Calculated properties

1. zinc-blende GaP, O<sub>P</sub>–Zn<sub>Ga</sub>, charge -1, spin 1/2, about Cs symmetry, nucleus: P with 4 Ga at 2.35 to 2.38 Å, 2.38 Å from the atom with the most spin, mean of 2 alike: r2SCAN on HSE06 geometries (remark: this charge is never the stable one; the isotropic part lacks core polarization) isotropic ³¹P hyperfine coupling a 118 MHz, axial ³¹P hyperfine coupling b (A∥ = a + 2b) 14.1 MHz
2. zinc-blende InP, point defect Mn<sub>In</sub>, charge -1, spin 5/2, about Td symmetry, nucleus: P with 4 In at 2.55 to 2.57 Å, 6.43 Å from the atom with the most spin, mean of 12 alike: PBEsol on HSE06 geometries (remark: the isotropic part lacks core polarization; in a test radical the isotropic part was over 25% off the all-electron value) isotropic ³¹P hyperfine coupling a 5.51 MHz, axial ³¹P hyperfine coupling b (A∥ = a + 2b) 0.64 MHz